Calculated properties

LiBiS2 (R-3m), start: r²SCAN / G0W0 from r2SCAN / min. Eg^dir (G0W0, r2SCAN start) 2.14 eV / difference between the direct and fundamental band gaps (G0W0 from r2SCAN) 0.00 eV